{"compound": "ZrFe4P2 (zirconium iron phosphide)", "space_group": "P42/mnm, No. 136", "method": "r2SCAN meta-GGA", "colour CIELAB (L*)": 76, "colour CIELAB (a*)": 0.00, "colour CIELAB (b*)": -1, "colour CIELAB (C*)": 1}
{"compound": "BaMg3", "space_group": "Cmcm", "method": "r2SCAN meta-GGA", "colour CIELAB (L*)": 88, "colour CIELAB (a*)": -1, "colour CIELAB (b*)": -2, "colour CIELAB (C*)": 2}
{"compound": "Y8P3S4", "space_group": "C2/m, No. 12", "method": "r2SCAN meta-GGA", "colour CIELAB (L*)": 58, "colour CIELAB (a*)": 15, "colour CIELAB (b*)": 5, "colour CIELAB (C*)": 16}
{"compound": "Sc-Pt-Sn compound ScPtSn", "space_group": "P-62c, No. 190", "method": "r2SCAN meta-GGA", "colour CIELAB (L*)": 77, "colour CIELAB (a*)": -1, "colour CIELAB (b*)": 0.00, "colour CIELAB (C*)": 1}
{"compound": "GdNi4B (gadolinium nickel boride)", "space_group": "P6/mmm, No. 191", "method": "r2SCAN meta-GGA", "colour CIELAB (L*)": 82, "colour CIELAB (a*)": -1, "colour CIELAB (b*)": 3, "colour CIELAB (C*)": 3}
{"compound": "La-Y-Al compound La12YAl3", "space_group": "P4/mmm, No. 123", "method": "r2SCAN meta-GGA", "colour CIELAB (L*)": 87, "colour CIELAB (a*)": -1, "colour CIELAB (b*)": 2, "colour CIELAB (C*)": 2}
{"compound": "Mg-Ir-Zn compound Mg6IrZn", "space_group": "I4/mmm, No. 139", "method": "r2SCAN meta-GGA", "colour CIELAB (L*)": 87, "colour CIELAB (a*)": 1, "colour CIELAB (b*)": 1, "colour CIELAB (C*)": 1}
{"compound": "Pd2SnP (palladium tin phosphide)", "space_group": "Pnma, No. 62", "method": "r2SCAN meta-GGA", "colour CIELAB (L*)": 83, "colour CIELAB (a*)": 0.00, "colour CIELAB (b*)": 4, "colour CIELAB (C*)": 4}
{"compound": "Ca-Cd-Tl compound Ca3Cd2Tl", "space_group": "Cmmm, No. 65", "method": "r2SCAN meta-GGA", "colour CIELAB (L*)": 80, "colour CIELAB (a*)": 3, "colour CIELAB (b*)": -1, "colour CIELAB (C*)": 3}
{"compound": "YSi3", "space_group": "Cmcm", "method": "r2SCAN meta-GGA", "colour CIELAB (L*)": 81, "colour CIELAB (a*)": 0.00, "colour CIELAB (b*)": 6, "colour CIELAB (C*)": 6}
{"compound": "Ca2HfPt4Si3 (calcium hafnium platinum silicide)", "space_group": "P-4m2, No. 115", "method": "r2SCAN meta-GGA", "colour CIELAB (L*)": 71, "colour CIELAB (a*)": 5, "colour CIELAB (b*)": 0.00, "colour CIELAB (C*)": 5}
{"compound": "La2MgGe2 (lanthanum magnesium germanide)", "space_group": "P4/mbm, No. 127", "method": "r2SCAN meta-GGA", "colour CIELAB (L*)": 77, "colour CIELAB (a*)": -1, "colour CIELAB (b*)": 1, "colour CIELAB (C*)": 1}
{"compound": "Nb-V-Mo compound Nb2V2Mo3", "space_group": "C2/m, No. 12", "method": "r2SCAN meta-GGA", "colour CIELAB (L*)": 83, "colour CIELAB (a*)": 0.00, "colour CIELAB (b*)": 3, "colour CIELAB (C*)": 3}
{"compound": "La4CNCl2", "space_group": "P2/m, No. 10", "method": "r2SCAN meta-GGA", "colour CIELAB (L*)": 52, "colour CIELAB (a*)": 16, "colour CIELAB (b*)": 5, "colour CIELAB (C*)": 17}
{"compound": "Ca-Au-Sn compound CaAu3Sn", "space_group": "P4/nmm, No. 129", "method": "r2SCAN meta-GGA", "colour CIELAB (L*)": 85, "colour CIELAB (a*)": -3, "colour CIELAB (b*)": 15, "colour CIELAB (C*)": 16}
{"compound": "Sr-Ca-Mg compound SrCa2Mg2", "space_group": "P4/mbm, No. 127", "method": "r2SCAN meta-GGA", "colour CIELAB (L*)": 84, "colour CIELAB (a*)": -4, "colour CIELAB (b*)": 8, "colour CIELAB (C*)": 10}